We ran r2SCAN + SOC on Li3LaTe3 (R-3) and found that its r2SCAN band gap with spin-orbit coupling is 2.07 eV. When orthorhombic Cs2ThF6 (Immm, #71) is calculated with r2SCAN + SOC, the r2SCAN band gap with spin-orbit coupling is 7.16 eV. We ran r2SCAN + SOC on orthorhombic NaBNH5 (Pbca, #61) and found that its r2SCAN band gap with spin-orbit coupling is 4.58 eV. When tetragonal Na4PoS (I41/amd, #141) is calculated with r2SCAN + SOC, the r2SCAN band gap with spin-orbit coupling is 1.69 eV. When monoclinic CaYbBr4 (C2/m, #12) is calculated with r2SCAN + SOC, the r2SCAN band gap with spin-orbit coupling is 0.54 eV. We ran r2SCAN + SOC on tetragonal Nb2Co2GaSb (I-42d, #122) and found that its r2SCAN band gap with spin-orbit coupling is 0.96 eV. We ran r2SCAN + SOC on monoclinic C19H16BrOP (P21, #4) and found that its r2SCAN band gap with spin-orbit coupling is 3.40 eV. When orthorhombic BaLaGa3O7 (Cmm2, #35) is calculated with r2SCAN + SOC, the r2SCAN band gap with spin-orbit coupling is 4.04 eV.